Q: What does LDA (VWN) give for a (100) film of NbPt (about 9 Å thick, with V for the outermost Nb)?
A: The net magnetization is 0.08 μB per atom.

Q: What does r²SCAN give for orthorhombic ordered Zn0.125Cd0.875Se0.125Te0.875 (Pmm2)?
A: The density ρ is 5.649 g/cm^3, the mean nearest-neighbor separation is 2.755 Å, the cell parameter a is 4.554 Å, the lattice parameter b is 9.151 Å, the length of lattice vector c is 12.87 Å and the mean separation ⟨d⟩ between zinc and its 4 closest neighbors is 2.637 Å.

Task: estimate the r²SCAN result for a neutral C-site vacancy (site 1 of 2) in monoclinic Hf6ZrC3N4 (C2/m) (periodic cell with 42 atoms).
Answer: average outward breathing displacement of the defect's nearest neighbours 0.095 Å and maximum host-atom displacement 0.109 Å

Q: What does r2SCAN+SOC give for trigonal HfNb7C6Si2 (P3m1)?
A: The E_f is -0.70 eV per atom.

Q: What does r²SCAN give for 6H-BaRuO3 (P63/mmc)?
A: The E_f is -2.05 eV per atom.

Task: estimate the r²SCAN result for As at the P position in orthorhombic IrPTe (Pca2_1) (1-in-8 replacement).
Answer: cell parameter a 6.083 Å, lattice parameter b 6.115 Å, length of lattice vector c 6.075 Å, average bond length at the dopant site (4 nearest neighbors) 2.494 Å and change in cell volume per atom 0.861 %

Q: What does r2SCAN+D3(BJ)-ATM give for neutral Hg on the Ti site in tetragonal TiHg2Cd (P4/mmm) (periodic cell with 32 atoms)?
A: The density of electronic states g(E) within roughly 0.4 eV on either side of the Fermi level is 0.545 states/eV per atom, the spin polarization near the Fermi level is -0.07 %, the net spin magnetic moment per cell is 10.72 Bohr magnetons and the maximum atom-resolved spin moment is 1.495 Bohr magnetons.

Q: What does MACE-MPA-0 (machine-learned potential) give for double perovskite Ca2AlNbO6 (remark: without LO-TO splitting)?
A: The highest-frequency Γ mode without LO–TO splitting is 781 1/cm.

Q: What does N12 give for a (001) slab of tetragonal ordered Cd0.8Hg0.2O (I4/m) (7.1 Å slab) (remark: doubtful)?
A: The workfunction is 4.82 eV.

Q: What does SevenNet-l3i5 (machine-learned potential) give for a (001) slab of tetragonal Hf4NbN5 (I4/m) (9.0 Å slab)?
A: The surface energy σ is 1.35 J/m2.

Task: estimate the LDA result for a (100) thin film of Ag8Ge (approximately 9 Å thick, with Au on the outermost Ag sites).
Answer: workfunction 5.17 eV

Q: What does r²SCAN give for Fe at the Pd position in tetragonal ordered TiPdNiIn0.5Al0.5 (P-4m2) (1-in-8 replacement)?
A: The cell parameter a is 4.290 Å, the length of lattice vector c is 6.238 Å, the average bond length at the dopant site (13 nearest neighbors) is 2.726 Å and the change in cell volume per atom is -1.289 %.

Task: estimate the r2SCAN+D3(BJ)-ATM result for a (010) slab of monoclinic ordered Ba0.5Ca0.5CO3 (P2_1/m) (10.4 Å slab).
Answer: theoretical smallest direct gap 4.737 eV

Task: estimate the r²SCAN result for a (10-10) slab of hexagonal Mn3Ga (P6_3/mmc) (4.4 Å slab) (remark: not the ground state; doubtful: the cells may be in different spin or electronic states, so their differences needn't come from the stated change).
Answer: net magnetization 2.42 μB per atom

Q: What does PBEsol give for Bi substituting for S (site 1 of 4) in CdZnSSe (Pm) (12.5% Bi) (remark: doubtful: the moment doesn't fit the electron count, so bands are partly filled on this k-mesh)?
A: The net spin magnetic moment per cell is 0.556 Bohr magnetons and the maximum atom-resolved spin moment is 0.123 Bohr magnetons.

Q: What does PBEsol give for a (110) slab of fergusonite GdNbO4 (14.4 Å slab)?
A: The mean nearest-neighbor separation is 1.952 Å, the geometric slab thickness excluding atomic radii is 13.38 Å and the separation of the closest pair of atoms is 1.828 Å.